Calculated properties

With r²SCAN, we obtain for Sr3Al2S6 in Pbam a mass per unit volume of 3.10 g/cm3 and an E_coh per atom of 4.69 eV atom⁻¹.

Calculations on DyFeO3 in R3c with r²SCAN yield a modulus of rigidity of 69 GPa and a Young's modulus of 180 GPa.

With r2SCAN+rVV10, we obtain for ordered GeSe0.8S0.2 in C2/m a computed E_g of 0.07 eV.

Calculations on TiMoC2 in R-3m with r²SCAN yield a net magnetic moment μ of 0.00 Bohr magnetons per atom.